DFT results

- ScB2(0001)/InP(111)A interface, fit 2: r2SCAN+rVV10 with HSE06 band edges (remark: this method failed a lab check: a barrier's change between two metals on one substrate) n-SBH 0.677 eV, p-SBH 0.705 eV
- Au(111)/RbSmSe2(10-14) interface, fit 2: r2SCAN+rVV10 with HSE06 band edges (remark: this method failed a lab check: a barrier's change between two metals on one substrate; 4f levels left out) n-SBH 1.07 eV, p-SBH 1.44 eV
- R32 Ni3S2(10-11) on I41/a BaMoO4(001): r2SCAN+rVV10 with HSE06 band edges (remark: this method failed a lab check: a barrier's change between two metals on one substrate) n-SBH 1.51 eV, p-SBH 4.02 eV
- Mg(10-11)/Ca2Si(001) interface: r2SCAN+rVV10 with HSE06 band edges (remark: this method failed a lab check: a barrier's change between two metals on one substrate) n-SBH 0.286 eV, p-SBH 0.391 eV